Calculated properties

[r²SCAN+U] MgFe5O8 (F-43m): formation energy = -1.85 eV/atom
[GGA-PBE] CaCo2B2 (I4/mmm): formation energy = -0.39 eV/atom
[r²SCAN+D3] LuCuTe2 (P3m1): formation energy = -0.95 eV/atom
[r²SCAN] CePd6Sb (Fm-3m): formation energy = -0.57 eV/atom